rVV10 gives C10H8Br2F2Sb2Pd [P-1] a density of electronic states g(E) within roughly 0.4 eV on either side of the Fermi level of 0.163 states/eV per atom.
SOGGA gives Ru2PdNi3GeSi2 [Ama2] a density of electronic states g(E) within roughly 0.4 eV on either side of the Fermi level of 0.617 states/eV per atom.
MS1 predicts that HfPdAu6 [C2/m] (C2/m order with 50% unlike pairs) has a density of electronic states g(E) within roughly 0.4 eV on either side of the Fermi level of 0.420 states/eV per atom.
DFT (PBEsol) predicts that the Pt-Cu-Sn-Pb compound Pt6Cu8SnPb [P-1] (-1.5% equibiaxial strain in (001)) has a density of electronic states g(E) within roughly 0.4 eV on either side of the Fermi level of 0.344 states/eV per atom, a strain energy per atom of 4.749 meV/atom and a ⟨σ∥⟩ (tension positive) of -3.671 GPa.
DFT (r2SCAN) predicts that the barium nickel silver oxide Ba4NiAgO8 [Cmmm] (uniaxial strain ∥ [100]: +1%) has a density of electronic states g(E) within roughly 0.4 eV on either side of the Fermi level of 0.616 states/eV per atom, a spin polarisation in the vicinity of the Fermi level of -26.94 %, a max. atomic spin moment ms of 0.265 μ_B, a strain energy per atom of 0.263 meV/atom and a σ (uniaxial, tension positive) of 1.219 GPa.
DFT (r2SCAN) gives the Nb-W-Mo compound Nb3W4Mo [I4/mmm] (I4/mmm ordering, 50% unlike pairs) a density of electronic states g(E) within roughly 0.4 eV on either side of the Fermi level of 0.515 states/eV per atom and a total-energy difference E − E(ordered P4/mmm) of -0.697 meV/atom.
DFT (r2SCAN) gives HfTi2Zn2Al2 [C2/m] (remark: doubtful: the average over energy may be far from the value at the Fermi level itself, and can even change the other way) a density of electronic states g(E) within roughly 0.4 eV on either side of the Fermi level of 0.694 states/eV per atom.
BLYP+SOC predicts that the Ta-W-Fe compound Ta2WFe [P4/mmm] (NSP calculation) has a density of electronic states g(E) within roughly 0.4 eV on either side of the Fermi level of 0.781 states/eV per atom.
DFT (r2SCAN) gives Ga6NSb5 [P3m1] a density of electronic states g(E) within roughly 0.4 eV on either side of the Fermi level of 0.121 states/eV per atom.
DFT (r2SCAN) gives the lanthanum nickel nitride La3Ni2N6 [I4/mmm] (remark: not the ground state; doubtful) a density of electronic states g(E) within roughly 0.4 eV on either side of the Fermi level of 0.869 states/eV per atom.
MS1 predicts that BaMoSbO6 [P-31c] has a density of electronic states g(E) within roughly 0.4 eV on either side of the Fermi level of 0.238 states/eV per atom.
DFT (PBEsol) gives W2Mo2NbCrC6 [Cm] (-1.2% biaxial strain in the (001) plane) a density of electronic states g(E) within roughly 0.4 eV on either side of the Fermi level of 0.347 states/eV per atom, a strain energy per atom of 7.027 meV/atom and a ⟨σ∥⟩ (tension positive) of -9.571 GPa.
LDA (VWN) predicts that the W-Co-Pt compound W2CoPt9 [P4/mmm] has a density of electronic states g(E) within roughly 0.4 eV on either side of the Fermi level of 1.144 states/eV per atom, a spin polarisation in the vicinity of the Fermi level of -32.99 % and a max. atomic spin moment ms of 1.817 μ_B.
WC predicts that the cesium potassium vanadium bromide Cs2KVBr6 [Fm-3m] (NSP calculation) (remark: doubtful: the average over energy may be far from the value at the Fermi level itself, and can even change the other way) has a density of electronic states g(E) within roughly 0.4 eV on either side of the Fermi level of 0.822 states/eV per atom.
DFT (PBEsol) gives Nb4Ti2ZrHfGe4 [Amm2] (under an applied pressure of 4 GPa) a density of electronic states g(E) within roughly 0.4 eV on either side of the Fermi level of 0.530 states/eV per atom.
BEEF-vdW predicts that CuP2VS6 [P2/c] (remark: not the ground state) has a density of electronic states g(E) within roughly 0.4 eV on either side of the Fermi level of 0.548 states/eV per atom, a spin polarisation in the vicinity of the Fermi level of 40.43 % and a max. atomic spin moment ms of 1.964 μ_B.
DFT (r2SCAN) predicts that vanadium(IV) oxide(R) (+−+− spin arrangement) has a density of electronic states g(E) within roughly 0.4 eV on either side of the Fermi level of 0.598 states/eV per atom.
MGGAC predicts that SnGeSi7C3 [Cm] (-4.5% biaxial strain in the (001) plane, other dimensions held) has a density of electronic states g(E) within roughly 0.4 eV on either side of the Fermi level of 0.139 states/eV per atom.
GFN1-xTB (tight binding) gives CGe13Si2 [P3m1] a density of electronic states g(E) within roughly 0.4 eV on either side of the Fermi level of 0.131 states/eV per atom.
DFT (r2SCAN) predicts that the Ni-In-Cu-Bi compound Ni5InCu4Bi2 [Cm] (in the unit cell of Ni5AgCu4Bi2) has a density of electronic states g(E) within roughly 0.4 eV on either side of the Fermi level of 0.519 states/eV per atom.
rMS-RPBEl predicts that Ge3Sn8C [P3m1] has a density of electronic states g(E) within roughly 0.4 eV on either side of the Fermi level of 0.165 states/eV per atom.
DFT (r2SCAN) gives the yttrium scandium gallium selenide Y3ScGa2Se6 [Cm] a density of electronic states g(E) within roughly 0.4 eV on either side of the Fermi level of 0.466 states/eV per atom.
DFT (r2SCAN) gives the vanadium cadmium nitride V3CdN2 [P6_3/mmc] a density of electronic states g(E) within roughly 0.4 eV on either side of the Fermi level of 0.645 states/eV per atom.
rev-vdW-DF2 gives tantalum(IV) sulfide [P-6m2] a density of electronic states g(E) within roughly 0.4 eV on either side of the Fermi level of 0.651 states/eV per atom.